* a-InZnO (In:Zn = 1:3), O atom (bonded to 1 In and 3 Zn; 3.78 Å from the defect) at an O vacancy (charge 0; the missing O was bonded to 3 In and 1 Zn; nearest metals In at 2.0 Å, In at 2.0 Å, In at 2.7 Å, Zn at 2.7 Å and Zn at 2.9 Å): r²SCAN (remark: not checked against measurements; a learned potential made the glass; it may ionize in a larger cell; with the core hole its sign may differ) initial-state O 1s binding-energy shift (relative to its element's mean in the defect-free film) 0.11 eV, initial-state O 1s binding-energy shift (relative to the same atom without the defect) -0.07 eV
* a-InZnO (In:Zn = 5:1), O atom (bonded to 3 In and 1 Zn; to 4 In and 1 Zn without the defect; 2.93 Å from the defect) at interstitial H (charge -1; as a hydroxyl; nearest metals Zn at 2.4 Å, Zn at 2.5 Å, In at 2.7 Å, In at 2.7 Å and In at 3.5 Å): r²SCAN (remark: not checked against measurements; a learned potential made the glass; it may ionize in a larger cell; metals trap two of the electrons, and in HSE06 such forms are almost never as stable as charge +1; includes a lasting rearrangement of the glass; without the cell's charged background, about 0.2 eV higher per unit of positive charge; with the core hole its sign may differ) initial-state O 1s binding-energy shift (relative to its element's mean in the defect-free film) -0.42 eV, initial-state O 1s binding-energy shift (relative to the same atom without the defect) -0.25 eV
* InGaZnO4 in a low-density amorphous state at 4.75 g/cm³, O atom (bonded to 1 Ga and 2 Zn; 2.85 Å from the defect) at an O vacancy holding one H (charge -1; as H on metal; the missing O was bonded to 1 In, 1 Ga and 1 Zn; nearest metals Zn at 1.6 Å, Ga at 2.0 Å, In at 2.5 Å, Ga at 3.2 Å and Zn at 3.7 Å): r²SCAN (remark: not checked against measurements; a learned potential made the glass; metals trap two of the electrons, and in HSE06 such forms are almost never as stable as charge +1; without the cell's charged background, about 0.2 eV higher per unit of positive charge; with the core hole its sign may differ) initial-state O 1s binding-energy shift (relative to its element's mean in the defect-free film) -0.49 eV, initial-state O 1s binding-energy shift (relative to the same atom without the defect) -0.24 eV
* a-InZnO (In:Zn = 1:1), O atom (bonded to 3 In and 1 Zn; 3.67 Å from the defect) at interstitial H (charge +1; as a hydroxyl; nearest metals Zn at 2.5 Å, Zn at 2.6 Å, Zn at 2.6 Å, Zn at 2.7 Å and Zn at 2.7 Å): r²SCAN (remark: not checked against measurements; a learned potential made the glass; the structure isn't a minimum in HSE06; includes a lasting rearrangement of the glass; without the cell's charged background, about 0.2 eV higher per unit of positive charge; with the core hole its sign may differ) initial-state O 1s binding-energy shift (relative to its element's mean in the defect-free film) 0.16 eV, initial-state O 1s binding-energy shift (relative to the same atom without the defect) 0.14 eV
* amorphous oxide with a metal composition of In:Ga:Zn = 3:1:1, O atom (bonded to 3 In and 1 Ga; 3.12 Å from the defect) at an O vacancy (charge 0; the missing O was bonded to 1 In and 2 Ga; nearest metals Ga at 1.6 Å, In at 1.7 Å, Ga at 2.4 Å, Zn at 2.6 Å and In at 3.4 Å): r²SCAN (remark: not checked against measurements; a learned potential made the glass; with the core hole its sign may differ) initial-state O 1s binding-energy shift (relative to its element's mean in the defect-free film) 0.22 eV, initial-state O 1s binding-energy shift (relative to the same atom without the defect) -0.12 eV
* a-GaZnO (Ga:Zn = 1:1), O atom (bonded to 3 Zn; 2.51 Å from the defect) at an O vacancy holding one H (charge -1; as H on metal; the missing O was bonded to 1 Ga and 3 Zn; nearest metals Ga at 1.5 Å, Zn at 1.7 Å, Zn at 1.8 Å, Zn at 2.0 Å and Ga at 3.3 Å): r²SCAN (remark: not checked against measurements; a learned potential made the glass; metals trap two of the electrons, and in HSE06 such forms are almost never as stable as charge +1; without the cell's charged background, about 0.2 eV higher per unit of positive charge; with the core hole its sign may differ) initial-state O 1s binding-energy shift (relative to its element's mean in the defect-free film) -0.80 eV, initial-state O 1s binding-energy shift (relative to the same atom without the defect) -0.39 eV
* amorphous oxide with a metal composition of In:Ga:Zn = 5:1:6, O atom (bonded to 2 In and 3 Zn; 3.75 Å from the defect) at interstitial H (charge -1; as a hydroxyl; nearest metals Zn at 2.1 Å, In at 2.4 Å, Zn at 2.5 Å, Zn at 2.6 Å and Zn at 2.9 Å): r²SCAN (remark: not checked against measurements; a learned potential made the glass; the structure isn't a minimum in HSE06; it may ionize in a larger cell; metals trap two of the electrons, and in HSE06 such forms are almost never as stable as charge +1; includes a lasting rearrangement of the glass; without the cell's charged background, about 0.2 eV higher per unit of positive charge; with the core hole its sign may differ) initial-state O 1s binding-energy shift (relative to its element's mean in the defect-free film) 0.14 eV, initial-state O 1s binding-energy shift (relative to the same atom without the defect) 0.27 eV
* amorphous oxide with a metal composition of In:Ga:Zn = 4:2:3, O atom (bonded to 3 In; 3.98 Å from the defect) at an O vacancy holding one H (charge +1; as H on metal; the missing O was bonded to 3 In; nearest metals In at 2.1 Å, In at 2.2 Å, In at 2.4 Å, In at 3.1 Å and In at 3.2 Å): r²SCAN (remark: not checked against measurements; a learned potential made the glass; without the cell's charged background, about 0.2 eV higher per unit of positive charge; with the core hole its sign may differ) initial-state O 1s binding-energy shift (relative to its element's mean in the defect-free film) -0.35 eV, initial-state O 1s binding-energy shift (relative to the same atom without the defect) 0.04 eV